Calculated properties

Within rev-vdW-DF2, the band of the Si-O stretch of OH bonded to Si (mixed with the rock of CH3 bonded to C; motion of the slab's own bonds; the higher in wavenumber of 2 such; 2 modes per cell) at the reacting site after the step O-SiMe3* + ZnEt2 → O-ZnEt* + SiMe3Et (earlier: SiMe3(NMe2) binds at O-H and loses NMe2 as HNMe2) on α-cristobalite SiO2(101) with 4.9 single silanols per nm² (1.6 nm² cell) (remark: not checked against measurements; the product may have lower forms) is found to have an infrared intensity (per cell, field normal to the surface) of 29 km/mol.